{"compound": "Ni4Mo3WS16", "space_group": "C2", "method": "r²SCAN", "density of states within about 0.4 eV of the Fermi energy [states/eV per atom]": 0.570}
{"compound": "TiPt2Ni", "space_group": "I4/mmm", "method": "BEEF-vdW", "density of states within about 0.4 eV of the Fermi energy [states/eV per atom]": 0.868}
{"compound": "BaPbTiNbO6", "space_group": "I4/mmm", "system": "under an applied pressure of 1.5 GPa", "method": "vdW-DF3-opt2", "density of states within about 0.4 eV of the Fermi energy [states/eV per atom]": 0.239}
{"compound": "MnPtSe3S", "space_group": "Pm", "system": "120° spin-spiral state", "method": "LDA", "density of states within about 0.4 eV of the Fermi energy [states/eV per atom]": 0.496, "largest on-site spin moment [μ_B]": 2.505, "relative total energy (ferromagnetic start = 0) [meV per Mn atom]": -11.70}
{"compound": "Ag3SnTe4", "space_group": "Pmn21", "method": "mBEEF", "density of states within about 0.4 eV of the Fermi energy [states/eV per atom]": 0.492}
{"compound": "Ba4CuAgAu2O8", "space_group": "I4/mmm", "system": "under an applied pressure of 2.5 GPa", "method": "vdW-DF", "remark": "doubtful: the average over energy may be far from the value at the Fermi level itself, and can even change the other way", "density of states within about 0.4 eV of the Fermi energy [states/eV per atom]": 0.672}
{"compound": "VSi2C3", "space_group": "Cm", "method": "MN15-L", "density of states within about 0.4 eV of the Fermi energy [states/eV per atom]": 0.203, "spin polarization near the Fermi level [%]": 99.97, "largest on-site spin moment [μ_B]": 1.046}
{"compound": "TaNbS2Te2", "space_group": "P3m1", "method": "r2SCAN-L", "density of states within about 0.4 eV of the Fermi energy [states/eV per atom]": 0.743}
{"compound": "Fe3In2B2", "space_group": "Cmmm", "system": "magnetic moments reversed on every other (100) plane", "method": "TM", "density of states within about 0.4 eV of the Fermi energy [states/eV per atom]": 0.541, "largest on-site spin moment [μ_B]": 2.197}
{"compound": "Sr6TaO8", "space_group": "Fm-3m", "method": "MS-PBEl", "density of states within about 0.4 eV of the Fermi energy [states/eV per atom]": 0.255}
{"compound": "MoReS4", "space_group": "P-3m1", "system": "at 1 GPa", "method": "LDA", "density of states within about 0.4 eV of the Fermi energy [states/eV per atom]": 0.556}
{"compound": "NbWSe2Te2", "space_group": "P3m1", "method": "LDA", "remark": "doubtful: the average over energy may be far from the value at the Fermi level itself, and can even change the other way", "density of states within about 0.4 eV of the Fermi energy [states/eV per atom]": 0.475}
{"compound": "Fe6C3N2", "space_group": "R-3m", "system": "under an applied pressure of 6 GPa", "method": "r2SCAN+rVV10", "density of states within about 0.4 eV of the Fermi energy [states/eV per atom]": 0.735}
{"compound": "SrCaAu2F8", "space_group": "I422", "method": "OFR2", "remark": "doubtful: a missing or small moment may come from starting with too little spin, or none", "density of states within about 0.4 eV of the Fermi energy [states/eV per atom]": 0.436}
{"compound": "WMoRuCo5", "space_group": "C2", "system": "uniaxial [010] strain of -2.4%, laterally clamped", "method": "HSE", "density of states within about 0.4 eV of the Fermi energy [states/eV per atom]": 0.468, "energy relative to the unstrained structure [meV per atom]": 11.94, "uniaxial stress (tension positive) [GPa]": -14.18}
{"compound": "TaNbBi2P2", "space_group": "Pm", "method": "GGA-PBEsol", "density of states within about 0.4 eV of the Fermi energy [states/eV per atom]": 0.495, "G_VRH [GPa]": 41.38, "Young's modulus (Voigt–Reuss–Hill average) [GPa]": 107.4, "isotropic Poisson ratio (VRH)": 0.298, "longitudinal acoustic velocity (polycrystalline average) [km/s]": 3.735, "speed of sound (shear waves, polycrystal) [km/s]": 2.004}
{"compound": "Pd2BiTe3", "space_group": "P-3m1", "method": "GGA-PBEsol", "density of states within about 0.4 eV of the Fermi energy [states/eV per atom]": 0.488, "G_VRH [GPa]": 22.02, "Young's modulus (Voigt–Reuss–Hill average) [GPa]": 59.27, "stiffness matrix element C11 [GPa]": 99.86, "stiffness matrix element C12 [GPa]": 51.23, "stiffness matrix element C13 [GPa]": 51.94}
{"compound": "U2Ru3Al", "space_group": "P63/mmc", "method": "GGA-PBEsol", "density of states within about 0.4 eV of the Fermi energy [states/eV per atom]": 1.656}
{"compound": "MnCo2Al", "space_group": "Fm-3m", "method": "PBEsol+SOC", "remark": "doubtful: the average over energy may be far from the value at the Fermi level itself, and can even change the other way", "density of states within about 0.4 eV of the Fermi energy [states/eV per atom]": 0.766}
{"compound": "Nb4Co5Ni3", "space_group": "Pm", "method": "TASK", "density of states within about 0.4 eV of the Fermi energy [states/eV per atom]": 1.304}
{"compound": "WIr2Co", "space_group": "I4/mmm", "system": "spins up-up-down-down", "method": "LDA", "density of states within about 0.4 eV of the Fermi energy [states/eV per atom]": 0.960, "largest on-site spin moment [μ_B]": 0.897, "ΔE with respect to the parallel-spin start [meV per Co atom]": 8.467}
{"compound": "Zr6TiV3Ag2", "space_group": "Pmm2", "method": "GGA-PBEsol", "remark": "doubtful", "density of states within about 0.4 eV of the Fermi energy [states/eV per atom]": 1.318, "spin polarization near the Fermi level [%]": -0.36, "largest on-site spin moment [μ_B]": 0.602, "energy relative to the I4mm ordering [meV per atom]": 1.071}
{"compound": "LuMn4Cu3O12", "space_group": "Im-3", "method": "GGA-PBEsol", "density of states within about 0.4 eV of the Fermi energy [states/eV per atom]": 0.325, "spin polarization near the Fermi level [%]": 20.21, "largest on-site spin moment [μ_B]": 2.313}
{"compound": "paramontroseite VO2", "space_group": "Pnma", "system": "uniaxial strain ∥ [001]: +2%", "method": "PBEsol+SOC", "density of states within about 0.4 eV of the Fermi energy [states/eV per atom]": 0.525, "largest on-site spin moment [μ_B]": 1.022, "maximum absolute site-resolved orbital moment m_orb [μ_B]": 0.025}